## S$_{2}$Se$_{2}$SnW (P$\bar{6}$m2)
hybrid DFT (HSE06) results
calculated energy gap: 0.0 eV

## ordered Sn$_{0.5}$Ge$_{0.5}$ (R$\bar{3}$m), substitutional antimony impurity at the tin site, 1/14 substitution
DFT (r2SCAN) results
remark: doubtful: it includes the strain energy of another functional's geometry
ΔE$_{sub}$: 0.1 eV

## Bi$_{3}$SbSe$_{3}$Te$_{3}$ (Pm), two-dimensional crystal, 2 monolayers
DFT (LDA) results
calculated minimum direct band gap: 0.480 eV

## CaF2-type CoSi$_{2}$(111), 15.3-Å-thick slab
DFT-PBE results
remark: doubtful: it includes the strain energy of another functional's geometry
specific surface energy: 1.4 J m-2

## BiSb3Te6, Cl substituting for Te (site 2 of 6) in a sheet, 1 in 12
RPBE results
remark: doubtful
total spin moment per cell: 0.019 Bohr magnetons
largest atomic spin magnetic moment: 0.002 Bohr magnetons

## ordered Hf$_{0.5}$Zr$_{0.5}$N (P$\bar{6}$m2), substitutional vanadium impurity at the zirconium site, 1/9 substitution
DFT-PBEsol results
density of electronic states g(E) within roughly 0.4 eV on either side of the Fermi level: 0.283 states/eV per atom

## ordered Hf$_{0.5}$Ti$_{0.5}$Si$_{2}$(010) (Amm2), 7.2-Å-thick slab
DFT-PBE results
density of electronic states g(E) within roughly 0.2 eV on either side of the Fermi level: 0.713 states/eV per atom

## chalcopyrite As$_{2}$CdGe (I$\bar{4}$2d)
PET-MAD-S 1.6+D3(BJ) (machine-learned potential) results
C44: 39.23 GPa
Hill-averaged Poisson ratio: 0.299
polycrystalline longitudinal sound velocity: 4.295 km s⁻¹
polycrystalline transverse sound velocity: 2.300 km s⁻¹
Debye temperature from elastic wave velocities: 262.0 K
observed: C44 = 42.1 GPa (chalcopyrite, single crystal, 290 K, ultrasonic wave velocity), Poisson's ratio = 0.32, longitudinal speed of sound = 3.78 km/s, Debye temperature = 257 K (chalcopyrite, 4.2 K, from elastic constants)

## ordered WSe$_{1.5}$S$_{0.5}$ (Cm)
PBE+D3(BJ) results
mean interlayer spacing ⟨d⟩: 6.332 Å

## Pd$_{4}$Y$_{3}$ (R$\bar{3}$), substitutional nickel impurity at the palladium site (site 2 of 3), 1/16 substitution
DFT (r2SCAN) results
density of electronic states g(E) within roughly 0.4 eV on either side of the Fermi level: 0.489 states/eV per atom

## cubic Laves phase Co$_{2}$Ta, substitutional copper impurity at the cobalt site, 1/16 substitution
DFT-PBE results
unit cell dimension a: 6.731 Å
mean dopant-site bond length (CN = 6): 2.396 Å
ΔV$_{atom}$/V$_{atom}$: 0.446 %

## ordered Mg$_{0.5}$Zn$_{0.5}$VF$_{5}$ (C2)
hybrid DFT (HSE06) results
calculated energy gap: 3.3 eV